| Crystal | Symmetry | Theory | Energy difference ΔE with respect to the P4/mmm phase [meV atom⁻¹] |
|---|---|---|---|
| rhombohedral CaSrTe2 | #166 | GGA-PBEsol | -15.02 |